Simulation summary

Calculations on the reaction B-O-H* + ZrCl4 → B-O-ZrCl3* + HCl (next cycle's ligand exchange; following O-H* + BCl3 → O-BCl2* + HCl and then O-BCl2* + H2O → O-BCl(OH)* + HCl and then O-BCl(OH)* + H2O → O-B(OH)2* + HCl; the grafted B is bonded to one O of the surface) on α-cristobalite SiO₂(101) surface with 4.9 single silanol groups/nm² (cell area 1.63 nm²) with HSE06-D3(BJ)//r2SCAN+rVV10 yield an E_LUMO of the reacted slab vs. vacuum (any gas-phase product removed) of -2.94 eV. Calculations on W(Hf)-S(O) in baddeleyite-type hafnium oxide (charge +1, spin 1/2, on the O site with 4 Hf at a mean 2.20 Å, about C1 symmetry, nucleus: Hf with 7 O at 2.05 to 2.24 Å, 3.42 Å from the atom with the most spin) with r2SCAN on HSE06 geometries yield an integrated spin magnetization in the atom's Voronoi volume of 0.007 electrons.